DFT results

## Mg8Ag6Sn [R-3], (11-20) surface, 8.0 Å film
r2SCAN results
avg. NN distance r$_{NN}$: 2.745 Å
film thickness measured between the outermost atomic centers: 6.244 Å
minimum distance between any two atoms: 2.711 Å

## Nb2Sn [I4/mmm], (001) surface, 4.5 Å film
r2SCAN results
avg. NN distance r$_{NN}$: 2.563 Å
film thickness measured between the outermost atomic centers: 2.448 Å
minimum distance between any two atoms: 2.448 Å

## intermetallic BaPb$_3$ [R$\bar{3}$m], (0001) facet, 5.7 Å thick film
r2SCAN results
avg. NN distance r$_{NN}$: 3.328 Å
film thickness measured between the outermost atomic centers: 3.383 Å
minimum distance between any two atoms: 3.196 Å

## intermetallic ZrRuAl [Cmcm], (100) facet, 4.1 Å thick film
r2SCAN results
avg. NN distance r$_{NN}$: 2.464 Å
film thickness measured between the outermost atomic centers: 2.365 Å
minimum distance between any two atoms: 2.440 Å

## trimagnesium dinitride (Mg$_3$N$_2$) [R$\bar{3}$c], (11$\bar{2}$0) facet, 10.8 Å thick film
HSE06 results
avg. NN distance r$_{NN}$: 2.046 Å
film thickness measured between the outermost atomic centers: 9.782 Å
minimum distance between any two atoms: 1.937 Å

## Li$_6$S$_2$Se [I4/mmm], (101) facet, 15.8 Å thick film
PBEsol results
avg. NN distance r$_{NN}$: 2.458 Å
film thickness measured between the outermost atomic centers: 15.20 Å
minimum distance between any two atoms: 2.392 Å

## TaRhNiCu [I-4m2], (100) surface, 3.8 Å film
r2SCAN results
avg. NN distance r$_{NN}$: 2.511 Å
film thickness measured between the outermost atomic centers: 2.375 Å
minimum distance between any two atoms: 2.439 Å

## YTi2Co3 [P4/mmm], (110) surface, 4.2 Å film
r2SCAN results
avg. NN distance r$_{NN}$: 2.357 Å
film thickness measured between the outermost atomic centers: 2.640 Å
minimum distance between any two atoms: 2.219 Å

## intermetallic Mg$_2$Rh [Cmcm], (010) facet, 13.6 Å thick film
r2SCAN results
avg. NN distance r$_{NN}$: 2.697 Å
film thickness measured between the outermost atomic centers: 12.03 Å
minimum distance between any two atoms: 2.608 Å

## Ba$_2$AuP (barium gold phosphide) [Fm$\bar{3}$m], (110) facet, 13.8 Å thick film
HSE06 results
avg. NN distance r$_{NN}$: 3.330 Å
film thickness measured between the outermost atomic centers: 11.36 Å
minimum distance between any two atoms: 3.247 Å

## In2AuCoSb2 [R-3m], (11-20) surface, 6.7 Å film
r2SCAN results
avg. NN distance r$_{NN}$: 2.583 Å
film thickness measured between the outermost atomic centers: 5.130 Å
minimum distance between any two atoms: 2.486 Å

## Ti4AuC2Sb [P-6m2], (11-20) surface, 7.8 Å film
r2SCAN results
avg. NN distance r$_{NN}$: 2.249 Å
film thickness measured between the outermost atomic centers: 7.667 Å
minimum distance between any two atoms: 2.012 Å

## intermetallic La$_3$AuZn$_2$ [P4/mmm], (110) facet, 7.9 Å thick film
r2SCAN results
avg. NN distance r$_{NN}$: 3.149 Å
film thickness measured between the outermost atomic centers: 5.224 Å
minimum distance between any two atoms: 3.087 Å

## WMoC (tungsten molybdenum carbide) [Pca2$_1$], (100) facet, 9.0 Å thick film
r2SCAN results
avg. NN distance r$_{NN}$: 2.076 Å
film thickness measured between the outermost atomic centers: 7.691 Å
minimum distance between any two atoms: 2.026 Å

## CsNiBr3 [P63/mmc], (11-20) surface, 11.1 Å film
HSE06 results
avg. NN distance r$_{NN}$: 2.764 Å
film thickness measured between the outermost atomic centers: 11.03 Å
minimum distance between any two atoms: 2.503 Å

## Ga2Al3 [R-3m], (10-11) surface, 10.0 Å film
r2SCAN results
avg. NN distance r$_{NN}$: 2.670 Å
film thickness measured between the outermost atomic centers: 9.428 Å
minimum distance between any two atoms: 2.639 Å

## intermetallic Nb$_5$W$_3$ [P4/mmm], (110) facet, 4.5 Å thick film
r2SCAN results
avg. NN distance r$_{NN}$: 2.623 Å
film thickness measured between the outermost atomic centers: 2.268 Å
minimum distance between any two atoms: 2.617 Å

## cobaltite (cobalt arsenide sulfide), (010) facet, 11.0 Å thick film
HSE06 results
avg. NN distance r$_{NN}$: 2.227 Å
film thickness measured between the outermost atomic centers: 9.573 Å
minimum distance between any two atoms: 2.139 Å

## intermetallic ZrIrGa$_2$ [Cmcm], (010) facet, 9.7 Å thick film
r2SCAN results
avg. NN distance r$_{NN}$: 2.602 Å
film thickness measured between the outermost atomic centers: 7.434 Å
minimum distance between any two atoms: 2.525 Å

## Hf$_2$NiZnN (hafnium nickel zinc nitride) [P4/nmm], (100) facet, 13.6 Å thick film
r2SCAN results
avg. NN distance r$_{NN}$: 2.306 Å
film thickness measured between the outermost atomic centers: 12.84 Å
minimum distance between any two atoms: 2.041 Å

## La4HfAs5 [I4], (100) surface, 9.4 Å film
PBEsol results
avg. NN distance r$_{NN}$: 2.787 Å
film thickness measured between the outermost atomic centers: 8.646 Å
minimum distance between any two atoms: 2.573 Å

## Ag$_2$Cr$_2$SiS$_6$ [C2/m], (010) facet, 10.2 Å thick film
r2SCAN results
remark: not the ground state
avg. NN distance r$_{NN}$: 2.320 Å
film thickness measured between the outermost atomic centers: 8.586 Å
minimum distance between any two atoms: 2.264 Å

## intermetallic MnPd$_4$Cu$_4$, film, in (110) orientation,, film thickness ~11 Å, plane indexed on the ordered lattice, Zn replacing the outermost Cu atoms
PBEsol results
avg. NN distance r$_{NN}$: 2.558 Å
thickness between the outermost atoms: 9.467 Å
d$_{NN}$ between a substituted site and the rest of the film: 2.587 Å

## intermetallic ScHfSn, film, in (100) orientation,, ~8 Å slab cut parallel to {110} of the tetragonal parent structure, with Ti occupying the outermost Sc sites
PBEsol results
avg. NN distance r$_{NN}$: 2.880 Å
thickness between the outermost atoms: 6.429 Å
d$_{NN}$ between a substituted site and the rest of the film: 2.753 Å